First-principles data

## CsRb₂CrF₆ in Fm-3m
PBEsol results
remark: doubtful: the cell and its end members may not have kept one structure
formation energy referenced to the Fm-3m phases of Rb₃CrF₆ and Cs₃CrF₆: 40.94 meV/atom

## Mg₂Pt₉Sb in P4/mmm
HSE06 results
density of states within about 0.4 eV of the Fermi energy: 0.480 states/eV per atom

## ZrRh3Zn2 in P-3m1, (10-10) surface, 3.8 Å film
HSE06 results
workfunction: 4.02 eV

## Sr₄Ag in I4/m
r2SCAN results
formation enthalpy: -0.07 eV atom⁻¹

## YFePdSi2 in I-4m2, (100) surface, 5.9 Å film
PBEsol+SOC results
remark: doubtful
surface energy per unit area: 2.09 J/m2

## YTlSeTe in P-6m2, (11-20) surface, 4.2 Å film
HSEsol results
remark: doubtful: it includes the strain energy of another functional's geometry
surface energy per unit area: 0.42 J/m2

## TiMn2Al in Fm-3m, Sn substituting for Al, 1 in 8
vdW-DF-cx results
remark: doubtful: it includes the strain energy of another functional's geometry
substitution energy: 0.49 eV

## TiCoNi₆ in P4/mmm, point defect Fe(Ni) (site 1 of 2), 1-in-24 replacement
r2SCAN results
density of states within about 0.4 eV of the Fermi energy: 0.780 states/eV per atom
spin polarization ratio near the Fermi energy: -66.50 %
cell spin magnetic moment: 18.75 μ_B
largest on-site spin moment: 2.771 μ_B